DFT results

At the HSE06 level, yttrium(III) selenide (Y<sub>2</sub>Se<sub>3</sub>) (space group R-3c, #167) (constrained to the La<sub>2</sub>Se<sub>3</sub> lattice) shows a computed smallest valence-to-conduction band gap at the same k-point of 3.050 eV.
According to PBEsol, Zn<sub>4</sub>SSe<sub>2</sub>Te (space group Pmm2, #25) has a hole conductivity effective mass (directional harmonic mean) of 0.236 m_0, a modulus of rigidity (Hill average) of 28.35 GPa, a VRH Young's modulus of 74.04 GPa, a Poisson's ratio (Hill) of 0.306 and an isotropic aggregate V<sub>P</sub> of 4.386 km s⁻¹.